DFT results

Within r2SCAN with spin-orbit coupling, Cl₂Pb (space group Fm3̄m, #225) is found to have a spin splitting at the valence edge in r2SCAN of 0.000 meV, a Rashba coefficient of the valence edge in r2SCAN of 0.00 eV Å, a spin splitting at the conduction edge in r2SCAN of 0.000 meV, a Rashba coefficient of the conduction edge in r2SCAN of 0.00 eV Å and a valley splitting of the valence edge in r2SCAN of 0.000 meV.